First-principles data

r²SCAN+rVV10 run on amorphous SiO2 of ordinary density, built by bond switching, one Ne atom, at one cell's bottleneck, centred 2.52 Å from the nearest atom of the undisturbed glass, closest contact Ne to O 2.59 Å, at the transition state (remark: the glass is a bond-switching model) finished: harmonic wavenumber ν̃ of the highest-frequency guest mode in a rigid glass matrix = 190 cm⁻¹, 2nd highest harmonic frequency of the guest (host atoms fixed) = 60 cm⁻¹
DFT (r2SCAN) run on 4H-SiC:N (P63mc, 0.781% of C sites, [N] = 3.8×10²⁰ cm⁻³), periodic array of neutral dopants, site beside 4 Si (hexagonal), at the undoped r2SCAN lattice, site symmetry 3m (remark: not checked against measurements; another form is close in energy, and other methods may prefer it) finished: Δ_SOC(EF − EC) for the undoped host with rigid bands at the same electron concentration n = 0.000 eV
scalar-relativistic PBE0 run on an isolated pair of neutral Cl and Rb atoms, lowest electronic state found, relative to the separate atoms (remark: not checked against measurements) finished: interaction potential at an internuclear distance of 0.2 Å = 11509.5 eV, interaction potential at an internuclear distance of 0.25 Å = 7046.3 eV, interaction potential at an internuclear distance of 0.3 Å = 4592.5 eV, interaction potential at an internuclear distance of 0.35 Å = 3169.9 eV, interaction potential at an internuclear distance of 0.4 Å = 2290.7 eV, interaction potential at an internuclear distance of 0.45 Å = 1675.9 eV
r²SCAN on r²SCAN+rVV10 geometries run on gaseous (N,N'-diisopropylacetamidinato)copper dimer ([Cu(iPr-amd)]2), C atom (bonded to 3 H and C; C-C 1.53 Å; one of 8 alike), isolated molecule finished: ground-state Bader charge of C = 0.09 e, Bader charge of C with the core hole (hole charge included) = -1.05 e
vdW-DF2 run on BCl3 adsorbed on the bare (0001) facet of Co, coverage 1.19 per nm², intact (remark: the same calculation in r2SCAN+rVV10 missed its lab check; at best metastable, as a reacted form is lower in r2SCAN+rVV10) finished: adsorption energy, defined as E(adsorbate/surface) − E(surface) − E(free adsorbate) = -0.24 eV
hybrid DFT (HSE06) run on Hf0.5Zr0.5O2 in the tetragonal P42/nmc phase with 3.12% lanthanum and 3.12% tantalum substitution on the cation sublattice, stress-free, one quasi-random Hf15Zr15LaTaO64 cell (remark: not checked against measurements) finished: shortest lattice parameter of the pseudocubic cell = 5.084 Å, intermediate edge length of the pseudocubic cell = 5.088 Å, longest pseudocubic lattice parameter = 5.220 Å
RPBE//rev-vdW-DF2 run on C2H5_ads → CH3CH_ads + H_ads on silicon-terminated NbSi2(10-12) (remark: not checked against measurements) finished: reaction energy for separately adsorbed reactants and products = 0.29 eV
DFT (r2SCAN) run on a-In-Zn-O (cation ratio In:Zn = 1:3), O atom (bonded to 1 In and 3 Zn; 4.00 Å from the defect) at an O vacancy (charge 0; the missing O was bonded to 2 In and 1 Zn; nearest metals Zn at 1.6 Å, In at 1.9 Å, In at 2.3 Å, Zn at 2.7 Å and Zn at 3.1 Å) (remark: not checked against measurements; a learned potential made the glass; it may ionize in a larger cell; with the core hole its sign may differ) finished: ΔEB(O 1s, initial state) with respect to the pristine-film O average = -0.01 eV, ΔEB(O 1s, initial state) with respect to the same site in the defect-free cell = -0.03 eV
HISS run on regular Al-Sn bond near the interface of amorphous Al2O3 on SnO(001), 0.7 Å into the SnO from interface 1, total charge 0, reaction: Al-Sn + H2 → Al-H + H-Sn (remark: one path at one site in one model; the reactants have a lower arrangement; not checked against measurements) finished: forward energy barrier = 2.67 eV, reaction energy = 2.26 eV
r²SCAN ΔSCF run on amorphous InGaZnO_x (In/Ga/Zn molar ratio 2/1/1), In atom (neighbours O at 2.06, 2.09, 2.10, 2.22 and 2.35 Å; nearest metal Ga at 3.12 Å), defect-free, quenched sample 4 (remark: not checked against measurements; a learned potential made the glass) finished: In 3d XPS binding energy shift vs. the mean over In atoms in the defect-free film = 0.14 eV
B2GP-PLYP-D3(BJ)//ωB97X-D3(BJ) run on gaseous Bi(OH)3, name: trihydroxobismuth (remark: not checked against measurements) finished: vertical ionization energy = 10.48 eV, adiabatic ionization potential = 10.01 eV, EA_ad = 0.60 eV, vertical detachment energy (VDE) of the anion = 2.15 eV
B2GP-PLYP-D3(BJ)//ωB97X-D3(BJ) run on the gas-phase dissociative electron attachment e⁻ + GaCl2(Me-amd) → GaCl(Me-amd)⁻ + Cl, Me-amd: N,N'-dimethylacetamidinato (remark: not checked against measurements) finished: minimum energy thermochemically required for the reaction at 0 K = 2.76 eV